Simulation summary

Formula; Symmetry; Case; Theory; Remark; ΔE with respect to the FM-initialized state [meV per V atom]
WHfV2O8; Cmmm; spins alternating (001) planes; vdW-DF; doubtful: it includes the strain energy of another functional's geometry; 150.5
BaVSe3; P63/mmc; no spin; r²SCAN; doubtful: it includes the strain energy of another functional's geometry; 281.2
α-VSO₅; P4/n; no spin; LDA; doubtful: it includes the strain energy of another functional's geometry; 305.5
InVTe₄; P6̄m2; no spin; r2SCAN+rVV10; doubtful: it includes the strain energy of another functional's geometry; 357.6
VAlO3; R3c; no spin; PBEsol; doubtful: it includes the strain energy of another functional's geometry; 529.0
VNbO₄; Pmma; no spin; PBEsol; -; 65.51
InVSe₄; P3m1; no spin; PBE+D3(BJ); -; 40.13
HfVO₄; P2₁; spins alternating (010) planes; LDA; doubtful: it includes the strain energy of another functional's geometry; 62.63